Calculated properties

Calculations on Au1 Co1 Hf1 Zn1 (space group F$\bar{4}$3m, cubic) with HSE06 (remark: not the ground state) yield a V/N of 16 Å³/atom.